DFT results

Lu1 P2 Rb3 (Ibam); r2SCAN+rVV10; Rb 4p electron count per atom (filled states): 6.0; band center ε_4p − E$_{VBM}$ of occupied Rb states: -12.13 eV; Lu 5d electron count per atom (filled states): 2.0; Lu 4f electron count per atom (filled states): 14; band center ε_4f − E$_{VBM}$ of occupied Lu states: -4.09 eV; P 3p electron count per atom (filled states): 4.4
CsBr$_2$F$_{11}$ (I4/mcm); r²SCAN; effective mass of electrons: 5.80 m0
C$_{20}$H$_{23}$N$_3$O$_6$S$_2$ (P1); r2SCAN+SOC; r2SCAN-calculated gap including spin-orbit effects: 0.87 eV
Sc2HfCo (Pnma); r²SCAN; Sc 3d electron count per atom (filled states): 1.8; barycentre of the filled part of the Sc 3d band referenced to the Fermi energy: -1.48 eV; Hf 5d electron count per atom (filled states): 3.2; barycentre of the filled part of the Hf 5d band referenced to the Fermi energy: -1.72 eV; Co 3d electron count per atom (filled states): 8.0; barycentre of the filled part of the Co 3d band referenced to the Fermi energy: -1.91 eV
Ba$_3$ScAs$_3$ (P2$_1$/c); r2SCAN+rVV10; shear modulus of elasticity: 13.5 GPa; Young modulus: 35.9 GPa; lateral contraction ratio ν: 0.33; theoretical density: 4.66 g/cm³; modulus of hydrostatic compression: 34.4 GPa; universal anisotropy index (5G_V/G$_R$ + K$_V$/K$_R$ − 6): 1.2
C$_{15}$H$_{14}$N$_4$O (P2$_1$); r2SCAN+rVV10; m$_h$* along [101]: 1.4 m0; m$_h$* along b: 4.0 m0; hole eff. mass (3° from [10$\bar{1}$]): 13 m0
KBaAsS4 (P21/m); r2SCAN+rVV10; effective mass of electrons: 0.95 m0
Ca5Ag2Ge (I4/mcm); r²SCAN; interband contribution to ε$_2$ at 3 eV: 6.1; interband contribution to ε$_2$ at 5 eV: 3.4
ScTiSe$_3$ (C2/m); r²SCAN; Sc 3d electron count per atom (filled states): 1.7; Ti 3d electron count per atom (filled states): 2.7; barycentre of the filled part of the Ti 3d band referenced to the Fermi energy: -2.65 eV; Se 4p electron count per atom (filled states): 4.7; barycentre of the filled part of the Se 4p band referenced to the Fermi energy: -3.48 eV
DyOI (P4/nmm); r2SCAN+rVV10; enthalpy of formation: -3.08 eV atom⁻¹
Li$_4$Ho$_3$SbSe$_8$ (R$\bar{3}$m); r²SCAN; valence-band hole effective mass within the ab plane: 0.50 m0; m$_h$* (∥ c): 0.94 m0
AuGeBi (C2); r2SCAN+rVV10; enthalpy of formation: 0.08 eV atom⁻¹
Au1 Mn2 N1 (P2_1/m); r²SCAN; bandgap calculated with spin–orbit coupling (SOC): 0.00 eV
Sc$_3$Co$_2$ZnIn$_3$ (P$\bar{6}$); r²SCAN; average volume of scandium atoms by Bader partitioning: 11.9 Å3; average volume of cobalt atoms by Bader partitioning: 18.8 Å3; average volume of zinc atoms by Bader partitioning: 22.0 Å3; average volume of indium atoms by Bader partitioning: 23.0 Å3
CuMn$_5$(PO$_4$)$_4$ (P2$_1$); r2SCAN+U; Cu 3d electron count per atom (filled states): 9.2; band center ε_3d − E$_{VBM}$ of occupied Cu states: -2.62 eV; Mn 3d electron count per atom (filled states): 5.2; band center ε_3d − E$_{VBM}$ of occupied Mn states: -2.57 eV; P 3p electron count per atom (filled states): 1.0; band center ε_3p − E$_{VBM}$ of occupied P states: -6.57 eV
TlPb$_8$O$_4$Br$_9$ (P4/n); r2SCAN+rVV10; computed smallest valence-to-conduction band separation at the same k-point: 3.22 eV; bandgap calculated with spin–orbit coupling (SOC): 2.74 eV
GdFeCl (P$\bar{3}$m1); r2SCAN+rVV10; atomic volume: 22.4 Å³/atom
RbPt$_2$S$_3$ (P$\bar{3}$m1); r2SCAN+rVV10; in-plane electron effective mass m*$_{ab}$: 0.51 m0; c-axis electron effective mass: 25 m0
tetragonal GeAs; r²SCAN; shear modulus of elasticity: 42.9 GPa; Young modulus: 107 GPa; lateral contraction ratio ν: 0.25; theoretical density: 6.01 g/cm³; modulus of hydrostatic compression: 70.0 GPa; universal anisotropy index (5G_V/G$_R$ + K$_V$/K$_R$ − 6): 2.3 [lab value: density = 6.1 g/cm³ (tetragonal high-pressure phase (distorted NaCl), quenched, X-ray density)]
FeInCr$_2$O$_8$ (C2/m); r2SCAN+U; magnetization M: 0.25 μ_B/atom
NbPt$_9$Al$_2$ (P4/mmm); r²SCAN; principal component of the electric field gradient at the niobium site: 1.28 ×10²¹ V/m²; η$_Q$(Nb): 0.00; absolute value of the nuclear quadrupole coupling constant of niobium: 9.94 MHz; Nb NQR frequency ν$_{NQR}$ (highest line): 1.66 MHz; principal component of the electric field gradient at the aluminum site: 0.11 ×10²¹ V/m²; η$_Q$(Al): 0.00
lammerite (Cu$_3$(AsO$_4$)$_2$) (P2$_1$/c); r²SCAN; energy above the hull (EAH): 16 meV per atom; cohesive energy: 4.15 eV atom⁻¹; theoretical density: 5.30 g/cm³ [lab value: density = 5.18 g/cm³ (lammerite)]
Na7 Se6 U1 (R3); r2SCAN+rVV10; d$_{NN}$(U–Se): 2.77 Å; d$_{NN}$(Na–Se): 2.80 Å
BiC$_3$N$_3$H$_6$S$_6$ (P$\bar{1}$); r2SCAN+rVV10; energy offset between the first and second valence bands: 0.00 eV